Within r²SCAN ΔSCF on r²SCAN+rVV10 geometries, a Cl atom (bonded to Ta; Cl-Ta 2.29 Å; one of 2 alike) of intact adsorbed TaCl5 on monoclinic HfO₂ (1̄11) surface after fluorination (18.3 × 10¹⁴ F atoms/cm²) (coverage 0.76 per nm²) (remark: not checked against measurements; the surface is metastable, as it has a lower form; partly dissociated, with a bond stretched by over 18%; a bond of the surface opens) is found to have a core-level Cl 2p3/2 binding-energy shift relative to Cl bonded to Ta in gaseous TaCl₅, a mean over 5 such atoms of -0.11 eV, a ΔBE_i(Cl 2p3/2) vs. gas-phase TaCl₅ (Cl bonded to Ta), mean over 5 such atoms of 0.81 eV and a final-state relaxation contribution to the Cl 2p3/2 core-level binding-energy shift vs. gaseous TaCl₅ (Cl bonded to Ta, mean over 5 such atoms) of -0.92 eV.
Within HSE06-D3(BJ)//r²SCAN+rVV10, the reaction O-H* + Al(iBu)3 → O-Al(iBu)2* + isobutane (first ligand exchange) on SiO₂(101) (α-cristobalite, 4.9 single silanols/nm²) (1.63 nm² cell) is found to have a vacuum-referenced LUMO level of the slab after the step and desorption of any gaseous product of -1.31 eV.